1. clean, distorted cubic TaN(100) surface, surface Ta atom (bonded to H and 5 N; 0.6 Å below the adsorbate-free surface's top heavy atom; one of 2 alike) beside intact adsorbed SiH4, coverage 0.65 per nm²: RPBE ΔSCF on r2SCAN+rVV10 geometries (remark: its lab check passed, but had no case like this; the thin slab distorts; the surface is metastable, as it has a lower form; the slab is probably too thin, so it may be 0.4 eV off; at best metastable, as a reacted form is lower) Ta 4f7/2 binding energy shift relative to the substrate peak -0.26 eV